Simulation summary

| Formula | Space group | Method | Remark | Result |
|---|---|---|---|---|
| HfTaNbAl9 | Fmm2, no. 42 | GAM | - | electronic density of states near the Fermi level (within about 0.4 eV) 0.243 states/eV per atom |
| Ti2Nb4Ni5Ru | I4mm, no. 107 | DFT-PBEsol | - | electronic density of states near the Fermi level (within about 0.4 eV) 0.937 states/eV per atom; Hill shear modulus 58.92 GPa; VRH-averaged elastic modulus E 161.3 GPa; frequency of the highest optical mode at Γ in the computed cell 339.0 cm^-1; Poisson's ratio from the Hill-averaged bulk and shear moduli 0.369; vL (polycrystal) 5.728 km s⁻¹ |
| Ag4Zn2InGa | Cmmm, no. 65 | rev-vdW-DF2 | - | electronic density of states near the Fermi level (within about 0.4 eV) 0.295 states/eV per atom |
| HfRh2Ga | Immm | hybrid DFT (HSE06) | - | electronic density of states near the Fermi level (within about 0.4 eV) 0.216 states/eV per atom |
| Ta2Nb2Fe | I4/mmm | AM05 | - | electronic density of states near the Fermi level (within about 0.4 eV) 0.869 states/eV per atom; spin polarization near the Fermi level 3.57 %; largest single-site spin moment (m_max) 0.900 μ_B |
| V3Ti | Cmmm, no. 65 | DFT-PBEsol | - | electronic density of states near the Fermi level (within about 0.4 eV) 1.645 states/eV per atom; frequency of the highest optical mode at Γ in the computed cell 260.7 cm^-1 |
| Hf2TiCoV4Ge4 | Amm2, no. 38 | r2SCAN+rVV10 | - | electronic density of states near the Fermi level (within about 0.4 eV) 0.670 states/eV per atom |
| TaNbWZn | I4/mmm | hybrid DFT (HSE06) | - | electronic density of states near the Fermi level (within about 0.4 eV) 0.347 states/eV per atom; Hill shear modulus 96.58 GPa; VRH-averaged elastic modulus E 248.9 GPa; frequency of the highest optical mode at Γ in the computed cell 234.2 cm^-1; energy of mixing ΔE_mix (reference states: Nb2WZn and Ta2WZn, both in space group P4/mmm) -0.027 meV atom⁻¹; Poisson's ratio from the Hill-averaged bulk and shear moduli 0.289 |
| GaAl6N3As4 | C2/m | DFT-PBEsol | - | electronic density of states near the Fermi level (within about 0.4 eV) 0.208 states/eV per atom |
| MgZn7Si4 | P-43m, no. 215 | HISS | doubtful | electronic density of states near the Fermi level (within about 0.4 eV) 0.132 states/eV per atom |
| BaCoIrAs2 | F222, no. 22 | DFT-PBEsol | doubtful: it relaxed to a cell whose proportions differ from the given one's by over 8% | electronic density of states near the Fermi level (within about 0.4 eV) 0.639 states/eV per atom; frequency of the highest optical mode at Γ in the computed cell 268.8 cm^-1; energy of mixing ΔE_mix (reference states: BaIr2As2 and BaCo2As2, both in space group I4/mmm) 15.20 meV atom⁻¹ |
| Ba2Ag6SnPb | Amm2, no. 38 | r2SCAN+SOC | - | electronic density of states near the Fermi level (within about 0.4 eV) 0.415 states/eV per atom |
| VNi2Al3 | P4/mmm, no. 123 | DFT (r2SCAN) | - | electronic density of states near the Fermi level (within about 0.4 eV) 0.479 states/eV per atom |
| In2Al5N4As3 | R3m, no. 160 | GAM | - | electronic density of states near the Fermi level (within about 0.4 eV) 0.261 states/eV per atom |
| InB5Sb6 | P3m1, no. 156 | DFT (LDA) | - | electronic density of states near the Fermi level (within about 0.4 eV) 0.243 states/eV per atom |
| SnGe | P-6m2, no. 187 | DFT (LDA) | - | electronic density of states near the Fermi level (within about 0.4 eV) 0.072 states/eV per atom |
| MoTa4NbC6 | P3m1, no. 156 | HSE12s | - | electronic density of states near the Fermi level (within about 0.4 eV) 0.308 states/eV per atom |
| Sr2Pd2Mn2Si3Ge | C2, no. 5 | HISS | - | electronic density of states near the Fermi level (within about 0.4 eV) 0.309 states/eV per atom; spin polarization near the Fermi level 13.42 %; largest single-site spin moment (m_max) 4.380 μ_B |
| 1T-NbS2 | - | GFN1-xTB (tight binding) | doubtful: it relaxed to a cell whose proportions differ from the given one's by over 8% | electronic density of states near the Fermi level (within about 0.4 eV) 0.942 states/eV per atom; frequency of the highest optical mode at Γ in the computed cell 354.9 cm^-1 |
| PtCd2 | Fm-3m, no. 225 | HISS | doubtful | electronic density of states near the Fermi level (within about 0.4 eV) 0.291 states/eV per atom |
| CaPdNiP2 | F222, no. 22 | DFT-PBEsol | - | electronic density of states near the Fermi level (within about 0.4 eV) 0.456 states/eV per atom |
| Cd3Ag | Cmmm | DFT-PBEsol | - | electronic density of states near the Fermi level (within about 0.4 eV) 0.303 states/eV per atom; frequency of the highest optical mode at Γ in the computed cell 159.3 cm^-1 |
| AuZn | Pmma, no. 51 | DFT-PBEsol | - | electronic density of states near the Fermi level (within about 0.4 eV) 0.232 states/eV per atom; orientationally averaged unscreened plasma frequency 9.405 eV; mean ρ0 × λ over crystal directions 8.195 10⁻¹⁶ Ω m² |
| La4Cu2AuGe | Pmm2, no. 25 | optB88-vdW | - | electronic density of states near the Fermi level (within about 0.4 eV) 1.051 states/eV per atom |